We ran HSE06 on Ge2SeTe (Pm) (remark: doubtful: it includes the strain energy of another functional's geometry) and found that its energy per atom referenced to the R3m-ordered phase with 40% unlike pairs is 7.696 meV per atom. When Sc6HfZrO2 (No. 8) is calculated with r2SCAN, the mean atomic volume is 19.0 Å^3/atom. When HgMg2Te3 (No. 44) is calculated with PBEsol, the vt (polycrystal) is 1.537 km s⁻¹ and the Debye temperature derived from elastic moduli is 159.3 K. We ran PET-OMat-S (machine-learned potential) on Fe4CoNi2 (Fmm2) (+2% biaxial strain in the (001) plane) and found that its strain energy per atom is 8.020 meV per atom and its mean in-plane stress σ∥ (positive = tensile) is 5.438 GPa.